DFT results

B2GP-PLYP-D3(BJ)//ωB97X-D3(BJ) run on dissociative electron attachment to gas-phase SnCl3(OCH2CF3) yielding Cl⁻ and SnCl2(OCH2CF3) (remark: not checked against measurements) finished: thermochemical reaction threshold ΔE(0 K) = -0.03 eV
B2GP-PLYP-D3(BJ)//ωB97X-D3(BJ) run on P(SiH3)2⁺ (isomerized) + SiH3 + 2e⁻ channel in electron-impact ionization of gas-phase P(SiH3)3 (remark: not checked against measurements) finished: thermochemical reaction threshold ΔE(0 K) = 10.44 eV